Calculated properties

## TiMoN2 (P-3m1, No. 164), neutral point defect Mo_{Ti}, supercell size: 36 atoms, reference: pure elements
PET-MAD-S 1.6 (machine-learned potential) results
defect formation energy: 2.40 eV

## Sc5InN6 (P-3m1, No. 164), point defect O_{N} (site 3 of 3), sublattice concentration 1/18
GGA-PBEsol results
lattice constant a: 3.189 Å
lattice constant c: 15.52 Å
mean distance from the doped site to its 6 nearest neighbours: 2.282 Å
change in volume per atom: -0.233 %

## HfPt3S3Se5 (Pm, No. 6)
HSE results
theoretical band gap: 0.88 eV

## Ta2O5(010) surface (Cmmm, No. 65), film thickness 19.5 Å
SevenNet-0 (machine-learned potential) results
surface energy: 0.61 J/m²

## TiPtSi2 (Pmn2_1, No. 31)
MACE-MPA-0 (machine-learned potential) results
lowest optical phonon at the zone centre (negative if imaginary): 64.71 cm⁻¹

## C (Fd-3m), neutral H interstitial, 54-atom cell
GGA-PBE results
theoretical widest gap near the Fermi level: 0.890 eV
theoretical gap between filled and empty levels: 0.000 eV
lab value: undoped C (diamond, Fd-3m): band gap 5.4 eV (300 K)

## LaPd2AsP (I4mm, No. 107)
SevenNet-0 (machine-learned potential) results
energy of mixing from LaPd2As2 and LaPd2P2 in the I4/mmm structure: -6.940 meV/atom

## O3-NaTiO2(11-20) surface, film thickness 6.0 Å
GGA-PBE results
work function: 2.12 eV

## MnZnSe2(10-10) surface (P-3m1, No. 164), film thickness 9.8 Å
GGA-PBEsol results
surface energy: 0.50 J/m²

## HfZrC2 (P4/mmm, No. 123), neutral point defect V_{C} (next to 4 Hf and 2 Zr), supercell size: 32 atoms, reference: pure elements
GGA-PBE results
defect formation energy: 1.28 eV

## GeSb2Te4 (R3m, No. 160), isolated sheet, 1L nanosheet
DFT-LDA results
theoretical smallest direct gap: 0.540 eV

## CdInGaO4 (Imma, No. 74)
GGA-PBE results
bulk modulus: 137 GPa